Calculated properties

Task: estimate the DFT (r2SCAN) result for Mg5InAl2 (I4/mcm).
Answer: field gradient Vzz (In) 7.63 ×10²¹ V/m², field gradient's asymmetry (In) 0.00, quadrupole coupling size (In) 142 MHz, highest NQR line (In) 23.7 MHz, field gradient Vzz (Al) -0.58 ×10²¹ V/m² and field gradient's asymmetry (Al) 0.20

Q: What does r2SCAN+rVV10 give for Cs3Pu2Cl7 (I4/mmm)?
A: The states at Fermi level with spin-orbit coupling is 1.12 per eV per atom.